Calculated properties

| Formula | System | Method | Remark | Result |
|---|---|---|---|---|
| free-standing (011) slab of polar orthorhombic (Pca21) Hf0.5Zr0.5O2 with 8 cation layers | polar axis along c, alternating Hf and Zr planes, 2 H2O adsorbed on each surface and 1 H⁺ transferred from the positive to the negative surface per 37 Å² cell | r2SCAN+rVV10 | not checked against measurements | effective coordination number in cation layer 7 (counted from the polarization's positive face) 6.7; effective coordination number in cation layer 8 (counted from the polarization's positive face) 6.2 |
| a free-standing (011) film of 8 cation layers cut from polar orthorhombic (Pca21) ZrO2 | polar axis c, with 1 NH3 taken up on each face per 38 Å² cell | r2SCAN+rVV10 | not checked against measurements; it may have no barrier to the lower form; only metastable | effective coordination number in cation layer 7 (counted from the polarization's positive face) 6.3; effective coordination number in cation layer 8 (counted from the polarization's positive face) 5.8 |
| free-standing HfO2 slab (parent phase: monoclinic P21/c, orientation: (110), cation layers: 7) | no adsorbates | r2SCAN+rVV10 | not checked against measurements | effective coordination number in cation layer 7 (counted from the face with the higher vacuum level) 5.3 |